interstitial H in amorphous In-Zn oxide (In:Zn = 5:1) by DD-PBE0 (remark: a learned potential made the glass; not checked against measurements; some of its traps are shallow in r2SCAN, and may ionise in a larger cell) → standard deviation over sites of the transition level (+1/-1) 0.22 eV, standard deviation over sites of the transition level (+1/-1, after any downhill hop at each charge) 0.20 eV
saddle point for the gas-phase Nb(CH$_3$O)$_5$ + SiH$_4$ → Nb(CH$_3$O)$_4$(SiH$_3$) + CH$_3$OH silylation reaction, along the singlet reaction coordinate by ωB97X-D3(BJ) → magnitude of the imaginary frequency 1219 cm-1, Nb-H distance (additional bond between the two reactants) 2.11 Å, Nb-H Mayer bond order (additional bond between the two reactants) 0.16, total Hirshfeld charge on the first reactant's atoms 0.14 e